DFT results

Calculations on gaseous Hf(OMe)4(NCMe)⁻ (doublet, anion of: (acetonitrile)tetramethoxohafnium) with ωB97X-D3(BJ) yield a θ_max(O–Hf–O) of 167 °.
Calculations on gaseous Hf(NHMe)(OMe)3⁻ (doublet, anion of: trimethoxo(methylamido)hafnium) with ωB97X-D3(BJ) (remark: the ion is at best metastable) yield a θ_max(O–Hf–O) of 163 °.